According to PBE0-D3(BJ)/SMD//B3LYP-D4, H₂O₂/HF-mediated oxidation of the Si-Si bond of SiH(OSiH₃)(SiH₃)-SiH₃ (cluster model for native silicon oxide) in water (3 more explicit waters, c(etchant) = 1 mol/L, etchant preassembled, oxidation in multiple steps) (remark: this method missed its lab check; in ωB97M-V/SMD it lies below a neighboring minimum, so is no barrier from that side) has a G(TS1) − ΣG(isolated reactants) at 25 °C (Si–O bond formation and 2 H transfers) of 69.9 kJ/mol.
At the HSE06-D3(BJ)//r2SCAN+rVV10 level, the reaction Hf* + 4 F* + 4 Sn(acac)2(g) → Hf vacancy + Hf(acac)4(g) + 4 SnF(acac)(g) at a top Hf atom (originally bonded to 6 F; already out on the surface, 6.3 Å from its lattice site) on fluorinated monoclinic HfO2(-111), with 18.3 F per nm² (in a rebuilt form of the surface, 1.31 nm² cell) (remark: r2SCAN+rVV10 missed its lab check on which materials etch; the surface has many rebuilt forms, and lower ones may exist; the surface is metastable, as it has a lower form) shows an overall reaction energy, normalised to the number of atoms removed of 1.60 eV.